DFT results

formula & space group & theory & remark & energy of mixing ΔE$_{mix}$ (reference states: BiBr$_3$ and BiI$_3$, both in space group R$\bar{3}$) [meV atom⁻¹] \\
\hline
ordered BiI$_{0.5}$Br$_{2.5}$ & P1 & r2SCAN & doubtful: it includes the strain energy of another functional's geometry & 2.382 \\